DFT-r2SCAN gives the (01-12) surface of TiSc3Mg2S8 (R-3m) (remark: may be polar) a γ_surf of 0.8 J/m². DFT-r2SCAN predicts that the (211) surface of Fe3MnV4 (Im-3m) has a γ_surf of 2.6 J/m².